Calculated properties

With r2SCAN+rVV10, we obtain for the band of the rock of CH3 bonded to Si (mixed with the antisymmetric Si-C stretch of CH3 bonded to Si; the 3rd highest in wavenumber of 3 such; 2 modes per cell) at the reacting site before the step O-SiMe3* + Si2Cl6 → O-Si(SiCl3)Cl2* + SiMe3Cl (earlier: SiMe3(NMe2) binds at O-H and loses NMe2 as HNMe2; SiCl3 = trichlorosilyl) on alpha-cristobalite SiO2 (101) surface carrying 4.9 × 10¹⁴ single silanols/cm² (1.6 nm² supercell) (remark: less sure, as it couples to atoms that were held) a proportion of the band due to the named motion of 58 %.